α-cristobalite SiO2(101) with 4.9 single silanols per nm², band of the C-C stretch of CH bonded to two C and Ru (mixed with the bend of CH bonded to two C and Ru; scissor of CH2 bonded to two C; the higher in wavenumber of 2 such; one mode per cell) at the reacting site after the step Ru(chd)(CO)3 → Ru(chd)(CO)2* + CO (chd = 1,3-cyclohexadiene), 1.6 nm² cell | rev-vdW-DF2 (remark: such values missed their lab check in r2SCAN+rVV10; the product may have lower forms) | harmonic vibrational wavenumber ν̃ 1430 cm⁻¹